First-principles data

* orthorhombic Ag2O3 (Fdd2): GW (G0W0 from r2SCAN) calculated min. direct gap 1.24 eV, calculated band gap including spin-orbit coupling 1.17 eV, calculated direct gap E_g,dir with spin-orbit coupling included 1.23 eV